Calculations on the reaction SiCl4 → SiCl3* + Cl* (dissociative adsorption) on bare wurtzite ZnO(10-10) (cell area 1.34 nm²) with rev-vdW-DF2//r²SCAN+rVV10 (remark: not checked against measurements) yield an E(pre-reaction complex) − E(surface) − E(gas-phase reactant) of -0.57 eV, a reaction energy relative to the separated reactants of -2.34 eV and a ΔE from isolated reactants to the product in its lowest-energy configuration found of -2.38 eV. Calculations on the reaction O-GeH3* + H2O → O-GeH2(OH)* + H2 (co-reactant's ligand exchange; following O-H* + Ge2H6 → O-GeH3* + GeH4; the grafted Ge is bonded to one O of the surface; GeH3 = germyl) on low-cristobalite SiO<sub>2</sub>(101) carrying 4.9 single (Q³) SiOH groups per 100 Å² (cell area 1.63 nm²) with HSE06-D3(BJ)//r²SCAN+rVV10 (remark: not checked against measurements) yield an E(pre-reaction complex) − E(surface) − E(gas-phase reactant) of -0.69 eV, an energy of reaction ΔE<sub>r</sub> (reactants and products both separated) of -0.49 eV, a pre-desorption reaction energy E<sub>rxn</sub> (vs. separated reactants) of -0.60 eV and a desorption energy of the gas-phase product of 0.11 eV.